Computed values

Ti2N2O in Cmc21 by MACE-MPA-0 (machine-learned potential) -> G_Hill 25.72 GPa, isotropic Young's modulus in the Voigt–Reuss–Hill (VRH) scheme 68.59 GPa, ν_VRH 0.334, polycrystalline longitudinal elastic wave velocity vl 6.113 km s⁻¹, transverse elastic wave velocity in the polycrystal 3.056 km s⁻¹, θD from the mean sound velocity 398.1 K
B20 RuGe in P213 by LDA -> G_Hill 88.23 GPa, isotropic Young's modulus in the Voigt–Reuss–Hill (VRH) scheme 231.6 GPa, elastic stiffness coefficient c11 278.2 GPa, elastic stiffness coefficient c12 170.0 GPa, elastic stiffness coefficient c44 122.5 GPa, ν_VRH 0.313
BaCaTi2O6 in P4mm by rigid-ion Morse (force field) (remark: doubtful) -> G_Hill 90.98 GPa, isotropic Young's modulus in the Voigt–Reuss–Hill (VRH) scheme 231.2 GPa, elastic stiffness coefficient c11 247.6 GPa, elastic stiffness coefficient c12 137.1 GPa, elastic stiffness coefficient c13 125.2 GPa, elastic stiffness coefficient c33 243.6 GPa
Y2Ga3Al3N8 in Pm by PET-OMAD-S (machine-learned potential) -> G_Hill 103.0 GPa, isotropic Young's modulus in the Voigt–Reuss–Hill (VRH) scheme 253.7 GPa, ν_VRH 0.232, polycrystalline longitudinal elastic wave velocity vl 7.659 km s⁻¹, transverse elastic wave velocity in the polycrystal 4.527 km s⁻¹, θD from the mean sound velocity 652.6 K